Calculated properties

## Ga₂Al₃NSb₄ (R3m, #160)
HSE06 results
calculated VBM–CBM gap: 0.00 eV

## BeAs₂ (C2/c, #15)
HSE06 results
calculated VBM–CBM gap: 1.06 eV

## CuInSnTeSe₃ (P1, #1), uniaxially strained by -2.4% along [010]
HSE06 results
calculated VBM–CBM gap: 1.21 eV

## MoW₃S₇Te (P3m1, #156)
GFN1-xTB (tight binding) results
remark: doubtful: it relaxed to a cell whose proportions differ from the given one's by over 8%
calculated VBM–CBM gap: 0.90 eV

## C₃H₅Br₅NNb (Pna2₁, #33)
optB88-vdW results
calculated VBM–CBM gap: 1.70 eV

## AuNa2AsS4 (Pmn21)
HSE03 results
calculated VBM–CBM gap: 1.75 eV

## K₃Ag₂AuAs₂ (C2/m, #12), +1.2% isotropic strain within the (001) plane
HSEsol results
calculated VBM–CBM gap: 1.56 eV

## Fe₂Pd₃Pt₂Ni (Amm2, #38), uniaxially strained by -4.5% along [010]
LDA results
calculated VBM–CBM gap: 0.00 eV